clean (111) surface of copper, reaction Ru(tmm)(CO)3 → Ru(tmm)(CO)2* + CO* (Ru(tmm)(CO)3 = tricarbonyl(trimethylenemethane)ruthenium) at a full inhibitor layer of diethyl sulfide (bound by Et2S → C4H9S* + ½ H2; 2.7 per nm²), supercell area of 1.48 nm²; r2SCAN+rVV10 (remark: not checked against measurements; the inhibitors move aside, over an unknown barrier; the top may be a constrained point on the way into the layer); shift of the transition-state energy by the inhibitor (inhibited less uninhibited surface, each at its best site): 1.10 eV
amorphous MoO3 with 4.1 OH per nm² (a model of molybdenum's native oxide), reaction Ru(tmm)(CO)3 → Ru(tmm)(CO)2* + CO (Ru(tmm)(CO)3 = tricarbonyl(trimethylenemethane)ruthenium) at a full inhibitor layer of 3-hexyne (bound by hexyne + H* → C6H11*; 2.7 per nm²), 1.46 nm² cell; optB88-vdW//r2SCAN+rVV10 (remark: not checked against measurements; an unconfirmed saddle; one patch of a glass that a learned potential made); shift of the transition-state energy by the inhibitor (inhibited less uninhibited surface, each at its best site): 0.68 eV